Computed values

Compound, Case, Functional, Remark, Segregation energy referenced to the solute's lowest-energy site in bulk Mo (negative values favor segregation) [eV]
Ge diffusion along the Σ = 5 symmetrical [001] tilt boundary on the (310) plane in body-centred cubic Mo, -, RPBE, the same calculation in r2SCAN missed its lab check, -0.56
tungsten interfacial diffusion at the coincidence-lattice interface of Mo(110) against Ta-terminated WC-type TaN(0001), "15:14 surface unit cells, twist angle 0.4°, in-plane strain in TaN of 1.4% and -0.7%", DFT (PBEsol), the same calculation in r2SCAN missed its lab check; an idealized interface, -0.01